DFT results

Formula, Symmetry, System, Theory, Remark, Result
Si–H bond oxidation by peracetic acid (PAA) in water for the SiH(GeH3)2-H cluster model of SiGe, -, "one-step oxidation, [etchant] = 1 M, 3 extra explicit H2O", ωB97M-V/C-PCM//B3LYP-D4, "this method missed its lab check; B3LYP-D4 and ωB97M-V disagree, so the saddle may be misplaced; probably too high, as this functional overestimates saddles with a long O-O bond", Δ‡G at 25 °C (greatest increase from the reactants or any preceding local minimum) 158.4 kJ/mol; common logarithm of the transition-state theory (TST) rate per bond per second in 1 molar etchant at 25 °C -15.0
orthorhombic NiSi, "Pnma, no. 62", ideal stoichiometry, r²SCAN + transition-state theory with r²SCAN vibrations, this method missed its lab check on diffusion in compounds; a lower path may exist, "local Arrhenius slope −kB ∂ln D/∂(1/T) at 300 °C for net-transport, non-tracer D of Ni along c 3.39 eV; log10 D_Ni (cm²/s) at 100 °C, ∥ c, net transport, not tracer -45.0; log10 D_Ni (cm²/s) at 300 °C, ∥ c, net transport, not tracer -29.0; log10 D_Ni (cm²/s) at 400 °C, ∥ c, net transport, not tracer -24.6; D0 of Ni for net transport (not tracer), ∥ c 6 cm²/s; ΔV* for Ni diffusion ∥ c (net transport, not tracer) 0.62 atomic volumes"
"silicon (100)-(2×1) surface, dimer dangling bonds each saturated by one H", -, "reaction Si-H* + CoCp2 → Si-Co(C5H5)* + CpH (ligand exchange on a hydrogen-ended surface), slab model with a 1.18 nm² lateral cell", transition-state theory on HSE06-D3(BJ)//r²SCAN+rVV10, not checked against measurements; a spin crossing wasn't calculated; its electronic state is in doubt; the products lie above the transition state, "log10 of the surface reaction rate constant in s⁻¹, starting from the adsorbed state, at 100 °C -0.5; log10 of the surface reaction rate constant in s⁻¹, starting from the adsorbed state, at 200 °C 2.4; log10 of the surface reaction rate constant in s⁻¹, starting from the adsorbed state, at 300 °C 4.3; log10 of the surface reaction rate constant in s⁻¹, starting from the adsorbed state, at 400 °C 5.6"
HCl at bare θ-TaN(0001) with Ta termination, -, "molecular adsorption, coverage 1.12 nm⁻²", RPBE, "the same calculation in r2SCAN+rVV10 missed its lab check; the surface is metastable, as it has a lower form; at best metastable, as a reacted form is lower in r2SCAN+rVV10", adsorption energy (negative if bound) 0.05 eV
bare Co(0001), -, "C atom (bonded to 3 H and Si; one of 3 alike) of intact adsorbed SiMe3Cl, coverage 1.19 per nm²", RPBE ΔSCF on r²SCAN+rVV10 geometries, "not checked against measurements; at best metastable, as a reacted form is lower; the hole is probably overscreened in this small cell", ΔBE(C 1s) vs. C bonded to 3 H and Si in Me3SiCl(g) after adding Φ of the adsorbate-free surface -0.90 eV
gas-phase ion-pair formation e⁻ + NHiPr → NiPr⁺ (rearranged) + H⁻ + e⁻, -, parent molecule: isopropylaminyl radical, ωB97M-V//ωB97X-D3(BJ), not checked against measurements, thermodynamic threshold energy at 0 K 9.25 eV
rutile SnO2, "P4_2/mnm, no. 136", "O vacancy, charge +1, spin 1/2, about C2v symmetry, nucleus: Sn with 6 O at 2.05 to 2.09 Å, 4.82 Å from the atom with the most spin, mean of 4 alike", HSE06 hybrid DFT, the isotropic part lacks core polarization, isotropic ¹¹⁹Sn hyperfine coupling constant A_iso -130 MHz; A_dip(¹¹⁹Sn) (A∥ = A_iso + 2A_dip) -0.73 MHz
rutile TiO2, P42/mnm, interstitial K, HSE06 hybrid DFT, -, nearest-neighbor K-O distance (charge state +1) 2.27 Å; nearest-neighbor K-O distance (charge state 0) 2.28 Å
hydrolytic Si–O cleavage facilitated by aqueous F⁻ in a Si(OH)2F-OSiH3 cluster representing SiO2, -, "associative pathway, 3 additional explicit waters, etchant concentration 1 mol/L", DLPNO-CCSD(T)/CBS//B3LYP-D4 plus ωB97M-V/SMD solvation, "this method missed its lab check; in ωB97M-V/SMD it lies below a neighboring minimum, so is no barrier from that side; the vibrations don't confirm a saddle", Gibbs free energy of the second transition state (H transfer) relative to the separated reactants at 25 °C 42.2 kJ/mol
Ta2N, P-3m1, "randomly placed Cu atoms on Ta sites, 3.0 per 100 lattice sites, or 5% of the Ta sites", DFT (PBEsol), -, mass density 15.4 g cm⁻³; volume dilatation referred to a perfect lattice of as many sites (uncertain by no less than 0.5 percentage points) -0.6 %
bare Ru(0001), -, "(cyclopentadienyl)trimethoxohafnium adsorbed on a full inhibitor layer of bis(dimethylamino)dimethylsilane (bound by SiMe2(NMe2)2 → SiC6H17N2* + ½ H2; 1.9 per nm²), 1.57 nm² cell", rev-vdW-DF2//r²SCAN+rVV10, not checked against measurements, molecular adsorption energy (negative if bound) -0.61 eV
an isolated pair of neutral Mo and La atoms, -, "lowest electronic state found, relative to the separate atoms", scalar-relativistic PBE0, not checked against measurements, interaction potential at an internuclear distance of 0.35 Å 8839.6 eV; interaction potential at an internuclear distance of 0.4 Å 6088.0 eV; interaction potential at an internuclear distance of 0.45 Å 4380.7 eV; interaction potential at an internuclear distance of 0.5 Å 3240.6 eV; interaction potential at an internuclear distance of 0.6 Å 1836.3 eV; interaction potential at an internuclear distance of 0.7 Å 1058.6 eV
"layered hexagonal GaN co-doped with 25 cat% Ca and 25 cat% Ti, held flat", -, "zero stress, one Ga24Ca12Ti12N48 special quasirandom structure (SQS)", r2SCAN meta-GGA, not checked against measurements, energy relative to the wurtzite phase 201.9 meV per formula unit
aminated monoclinic HfO2(001) surface carrying 3.8 μ-NH2 and 3.8 μ-OH groups per nm², -, "etch step *Hf + *NH2 + HCl(g) → *Hf-Cl + NH3(g) (HCl turning NH2 into NH3), periodic surface cell, 1.06 nm² in area", RPBE//r²SCAN+rVV10, "not checked against measurements; a better way to the gas may need less; the surface is metastable, as it has a lower form", energy of the desorbed gaseous product relative to its adsorbed state 0.28 eV
cubic Tl3Lu, "Pm-3m, no. 221", DFT-r2SCAN optimised crystal structure, r²SCAN + spin-orbit coupling + Boltzmann transport with a constant mean free path, not checked against measurements, "orbital MR (B ⊥ I, Bλ = 100 T nm, three-axis average) 2.3 %; orbital MR (B ⊥ I, Bλ = 1000 T nm, three-axis average) 47 %; longitudinal orbital magnetoresistance Δρ/ρ at Bℓ = 100 T nm, averaged over three axes 1.4 %; longitudinal orbital magnetoresistance Δρ/ρ at Bℓ = 1000 T nm, averaged over three axes 30 %"
the gas-phase dissociation CFClBr2 → CFBr2 + Cl, -, -, ωB97M-V//ωB97X-D3(BJ), not checked against measurements, dissociation energy at 0 K 3.23 eV
amorphous In-Ga-Zn oxide (In:Ga:Zn = 2:1:2), -, "O atom (bonded to 3 In and 1 Zn; 2.00 Å from the defect) at interstitial H (charge -1; as a hydroxyl; nearest metals Zn at 2.6 Å, In at 2.7 Å, In at 2.7 Å, Zn at 2.9 Å and In at 2.9 Å)", r2SCAN meta-GGA, "not checked against measurements; a learned potential made the glass; it may ionize in a larger cell; metals trap two of the electrons, and in HSE06 such forms are almost never as stable as charge +1; without the cell's charged background, about 0.2 eV higher per unit of positive charge; with the core hole its sign may differ", "initial-state chemical shift of the O 1s binding energy from its mean in the defect-free film -0.08 eV; O 1s binding energy shift in the initial-state approximation, relative to the same atom without the defect 0.07 eV"
orthorhombic YSi, "Cmcm, no. 63", Si vacancy, r²SCAN + dilute-defect thermodynamics with r²SCAN vibrations, this method missed its lab check on diffusion in compounds; uses lower magnetic states in which it wasn't relaxed, log10 of the equilibrium defect concentration per lattice site at 400 °C in the stoichiometric crystal -14.9; log10 of the equilibrium defect concentration per lattice site at 400 °C with 0.2 at.% excess Si -22.9; log10 of the equilibrium defect concentration per lattice site at 400 °C with 0.2 at.% excess Y -2.4
surface step BH2OC(CH3)(CHC(CH3)(O))* → BHOC(CH3)(CHC(CH3)(O))* + H* on the Cu(111) surface, -, -, harmonic transition-state theory on optB88-vdW//rev-vdW-DF2, the same calculation in rev-vdW-DF2 missed its lab check on barriers, "log10 of the forward rate coefficient in s⁻¹ at 200 °C 6.9; log10 of the forward rate coefficient in s⁻¹ at 300 °C 8.0; log10 of the forward rate coefficient in s⁻¹ at 400 °C 8.8; log10 of the site-normalized backward rate constant in s⁻¹ at unit coverages, 300 °C 10.0; log₁₀ of the surface reaction probability per collision from the gas phase at 300 °C -7.4"
α-cristobalite SiO2(101) with 4.9 single silanols per nm², -, "Cl atom (in Cl3H2HfO3Sn; bonded to Hf; accepting an H bond from O; one of 3 alike) of the adsorbed product of the step Sn-O-H* + HfCl4 → Sn-O-HfCl3* + HCl (earlier: SnCl4 binds at O-H and loses Cl as HCl, then H2O replaces the grafted group's Cl with OH, releasing HCl (three times)), coverage 0.61 per nm²", r²SCAN ΔSCF on r²SCAN+rVV10 geometries, not checked against measurements; the product may have lower forms, ΔBE(Cl 2p3/2) vs. Cl bonded to Hf in HfCl4(g) -1.29 eV; initial-state component of the Cl 2p3/2 binding energy shift with respect to Cl bound to Hf in gaseous HfCl4 -0.62 eV; final-state effect on the Cl 2p3/2 core-electron binding energy shift from Cl bonded to Hf in gaseous HfCl4 -0.67 eV
3C-SiC, F-43m, "interstitial Co, in the lowest form on its migration path", r2SCAN meta-GGA, not checked against measurements, relaxation volume in charge state 0 8.6 Å3
adsorbed cyclo-C(CH3)CH2CH2CH2CHCH on the (110) surface of molybdenum, -, -, RPBE//rev-vdW-DF2, the same calculation in rev-vdW-DF2 missed its lab check, "E_f (vs. CH4(g), H2(g)) 7.05 eV"
amorphous InGaZnO4 of low density (5.53 g/cm³), -, "O atom (neighbours Ga at 1.82 Å (which has 4 O), Ga at 1.86 Å (4 O), Zn at 2.02 Å (4 O); 2.41 Å from the defect) at an O vacancy (charge +2; the missing O was bonded to 3 Ga and 1 Zn; nearest metals Ga at 2.1 Å, Zn at 2.3 Å, Ga at 2.4 Å, Ga at 2.4 Å and Ga at 3.1 Å)", r²SCAN ΔSCF, "not checked against measurements; a learned potential made the glass; without the cell's charged background, about 0.2 eV higher per unit of positive charge", O 1s core-level binding energy shift relative to the O average in the defect-free film 0.92 eV
B2 RuAl, Pm-3m, Sn on Al's site, r2SCAN meta-GGA, not checked against measurements, "V_rel 6.6 Å3; formation energy sensitivity to equibiaxial tensile strain in the (001) plane, ∂E_form/∂ε -97 meV/%; strain coefficient of the formation energy for uniaxial stress along [100], tension positive -33 meV/%"
bare CoSi2(111) slab whose topmost trilayer is Si–Co–Si, -, "Cl atom (bonded to Si and Co of the surface) of reacted BCl3 (split into BCl2 (on Co and Si) and Cl (on Co and Si)), surface coverage 0.91 nm⁻²", r²SCAN on r²SCAN+rVV10 geometries, other products may be lower, "net Bader charge of the chlorine atom in the ground state -0.66 e; Q_Bader of Cl (final state, incl. core-hole charge) -0.09 e; Bader electrons gained by the adsorbate upon core-hole creation (overestimates the charge transfer) 0.49"
Σ13 (431)[-111] symmetric tilt grain boundary in fluorite NiSi2, -, -, DFT (PBEsol), not checked against measurements, σGB (grain boundary energy) 1.004 J m⁻²
tetragonal P42/nmc ZrO2 with Y substituting 6.25% of the cation sites and charge-compensating vacancies on 1.56% of the O sites, -, "film constrained in plane to the (111) net of the polar phase, biaxially strained by -1%, own lowest-energy orientation, alloy modeled by one Zr30Y2O63 SQS", r2SCAN meta-GGA, the same calculation in r2SCAN+rVV10 missed its lab check, relative energy with respect to the ferroelectric Pca2_1 film 1.5 meV per formula unit
"Pca2_1 Hf0.5Zr0.5O2:Nb with 12.5% Nb and 3.12% charge-compensating vacancies, both on the cation sublattice", -, "zero external stress, one Zr14Hf13Nb4O64 SQS supercell, one domain, index 1 for the long axis and 3 for the polar axis, pointing along P relative to fluorite", r2SCAN meta-GGA, not checked against measurements, elastic modulus C11 289 GPa; elastic modulus C22 347 GPa; elastic modulus C33 351 GPa; elastic modulus C23 107 GPa; elastic modulus C13 73 GPa; elastic modulus C12 100 GPa
bare ZrN(100), -, "recoil ejection of N from the surface, kick along the outward normal to the N atom, which has 5 N-Zr bonds to the surface and is outermost, 0.84 nm² cell at 0 K", r²SCAN molecular dynamics, not checked against measurements, estimated outward translational energy of the desorbed N atom after a recoil of 9.272 eV 0.13 eV; estimated outward translational energy of the desorbed N atom after a recoil of 12.03 eV 3.25 eV
N on O's site in amorphous In-Ga-Zn oxide (In:Ga:Zn = 10:1:1), -, "at an O site originally bonded to In at 2.07 Å, In at 2.10 Å, In at 2.16 Å", HISS, "a learned potential made the glass; not checked against measurements, and a related check on crystals missed; a single hole may be bound too weakly; one site in one model", correlation energy U 1.53 eV
HfF4 in the amorphous phase, -, "reaction Hf(C2H5)* + F* + Zn(C2H5)2(g) → Hf(C2H5)2* + ZnF(C2H5)(g) at a top Hf atom (originally bonded to 6 F), periodic surface cell, 1.39 nm² in area", RPBE//r²SCAN+rVV10, not checked against measurements; one site of one small amorphous model, ligand uptake energy (negative = exothermic) 1.56 eV
"amorphous mixed oxide of indium, gallium and zinc in the atomic proportions 2:2:1", -, "O atom (bonded to 2 In and 2 Ga; 3.96 Å from the defect) at interstitial H (charge -1; as H on metal; nearest metals Ga at 1.7 Å, Zn at 1.8 Å, Zn at 2.7 Å, Ga at 3.0 Å and Ga at 3.1 Å)", HSE06 on r²SCAN geometries, such values missed their lab check; a learned potential made the glass; usually not the lowest form at this charge, ¹⁷O quadrupole coupling constant (C_Q) -2.39 MHz